compound & symmetry & functional & surface energy [J/m2] \\
\hline
SnInSb (02$\bar{2}$1) surface & P3m1 & r²SCAN+rVV10 & 0.56 \\
wurtsalt ZrZnN$_{2}$ (10$\bar{1}$1) surface & P3m1 & r2SCAN & 1.41 \\